Compound	Space group	Theory	Volumetric mass density [g/cm3]	Formation energy with respect to competing phases [meV atom⁻¹]	E_coh per atom [eV/atom]
monoclinic NiMnF8	P2/c	r²SCAN+rVV10	4.10	8	3.65